compound  symmetry  method  remark  mixing enthalpy with respect to C2/m LiNbO3 and C2/m LiTaO3 [meV atom⁻¹]
Li2TaNbO6  C2, monoclinic  PBEsol  doubtful: the cell and its end members may not have kept one structure  0.685